Calculated properties

We ran mBJ on Cl replacing Te (site 3 of 4) in BeZn$_3$Te$_4$ (P3m1) (1 out of 16) (remark: doubtful: the moment doesn't fit the electron count, so bands are partly filled on this k-mesh) and found that its total spin magnetic moment of the cell is 0.556 Bohr magnetons and its largest atomic spin magnetic moment is 0.055 Bohr magnetons.

We ran PBE0-1/3 on Zn replacing In in InAl$_4$BAs$_6$ (P3m1) (1 out of 4) (remark: doubtful: the k-mesh, or the interpolation on it, may be too coarse) and found that its total spin magnetic moment of the cell is 0.000 Bohr magnetons and its largest atomic spin magnetic moment is 0.000 Bohr magnetons.